{"compound": "WTa2ZrC4(11-20) surface", "space_group": "R3m, #160", "system": "4.7 Å film", "method": "optB88-vdW", "remark": "doubtful: it includes the strain energy of another functional's geometry", "surface energy σ [J/m²]": 3.40}
{"compound": "Nb5Te4(101) surface", "space_group": "I4/m, #87", "system": "3.4 Å film", "method": "DFT (PBEsol)", "surface energy σ [J/m²]": 1.26}
{"compound": "Y5S6(010) surface", "space_group": "C2/m, #12", "system": "5.8 Å film", "method": "r2SCAN+SOC", "remark": "doubtful: it includes the strain energy of another functional's geometry", "surface energy σ [J/m²]": 1.53}
{"compound": "Ti2Hf2N3(001) surface", "space_group": "C2/m, #12", "system": "15.2 Å film", "method": "DFT (PBEsol)", "surface energy σ [J/m²]": 2.27}
{"compound": "Mo3CsS3(0001) surface", "space_group": "P63/m, #176", "system": "8.8 Å film", "method": "HISS+SOC", "remark": "doubtful: it includes the strain energy of another functional's geometry", "surface energy σ [J/m²]": 0.91}
{"compound": "monoclinic germanium dioxide(001) surface", "space_group": "P21/c, #14", "system": "4.4 Å film", "method": "DFT (PBEsol)", "surface energy σ [J/m²]": 1.51}
{"compound": "Nb2WCrC2", "space_group": "P4mm", "system": "(110) surface, 11.1 Å film", "method": "HISS", "remark": "doubtful: it includes the strain energy of another functional's geometry", "surface energy σ [J/m²]": 2.48}
{"compound": "Pd2YSi(10-10) surface", "space_group": "P63/mmc, #194", "system": "7.3 Å film", "method": "r2SCAN meta-GGA", "surface energy σ [J/m²]": 1.75}